Task: estimate the r²SCAN result for Pd2AsTe (P-6m2).
Answer: current spin polarization P (majority minus minority) 0.00 %, lowest plasma frequency ω_p along any direction 5.65 eV, largest principal plasma frequency 6.23 eV, ρλ product 11.0 10⁻¹⁶ Ω m², product of bulk resistivity and mean free path along the most favourable axis 10.0 10⁻¹⁶ Ω m² and ρ × λ (worst-case axis) 11.6 10⁻¹⁶ Ω m²

Q: What does r²SCAN give for V₃Ga₂N (P4₁32)?
A: The volume per atom is 12 Å³ per atom.

Q: What does r²SCAN give for the (312) facet of α-rubidium azide?
A: The surface energy is 0.2 J/m2.

Task: estimate the r²SCAN result for the (010) facet of sodium yttrium orthosilicate (NaYSiO₄) (Pnma) (remark: may be polar).
Answer: surface energy 1.4 J/m2

Q: What does PBEsol, for the best-conducting or the mean polarisation give for B2 ScZn (wavelength: 555, thickness: 200) (remark: above a zero of ε1 at 0.83 eV that is too damped to count)?
A: The energy ħω_pl of the lowest plasma resonance (highest-conductivity or mean polarisation) is 13.03 eV.

Q: What does r²SCAN give for Ca₂LaCu₆ (P6/mmm)?
A: The volume per atom is 20 Å³ per atom.

Task: estimate the r²SCAN result for Pt₃Ga₇ (Im-3m).
Answer: K_0 129 GPa

Task: estimate the r2SCAN+U result for CuV(PO₄)₂ (P-1).
Answer: formation energy -2.2 eV per atom

Task: estimate the r2SCANh result for rubidium tungstate (Rb₂WO₄) (Pnma).
Answer: calculated minimum direct band gap 6.07 eV, calculated E_gap with SO coupling 6.07 eV, density 4.80 g/cc and signed distance to the hull of all other phases (positive above) 10 meV atom⁻¹

Q: What does r2SCAN+rVV10 give for the (211) facet of La₃YO (Pm-3m)?
A: The surface energy is 1.1 J/m2.

Q: What does r2SCAN+rVV10 give for the (40-1) facet of SbAs₃Te₆ (Cm)?
A: The surface energy is 0.3 J/m2.

Task: estimate the r²SCAN result for Sr₃La₂Ge₃O₁₂ garnet.
Answer: calculated E_gap 3.5 eV

Q: What does Boltzmann equation in the hybrid HSE06 give for InP3O9 (Cc)?
A: The off-diagonal share of the phonon thermal conductivity at 300 K calculated with HSE06 is 35.1 %, the ratio of maximum to minimum directional lattice thermal conductivity at 300 K from the Boltzmann transport equation with HSE06 is 1.29, the smallest eigenvalue of κ_lat (HSE06, phonon BTE, T = 300 K) is 1.20 W/m-K, the mean relative phonon linewidth at 300 K (HSE06) is 4.4 % and the average κ_L at 300 K (HSE06, BTE) is 1.34 W/m-K.

Task: estimate the r²SCAN result for LaZrPd6 (P4/mmm).
Answer: volume per atom 17 Å³ per atom

Q: What does r²SCAN give for Ti₃CN₂ (P-3m1)?
A: The shear modulus μ is 206 GPa and the E is 499 GPa.

Task: estimate the r2SCAN+rVV10 result for Ta₃Pd₂ (I4/mmm).
Answer: a-axis plasma energy ħω_p 5.52 eV, b-axis plasma energy ħω_p 5.52 eV, plasma frequency for light polarized along c 3.14 eV and largest principal plasma frequency 5.52 eV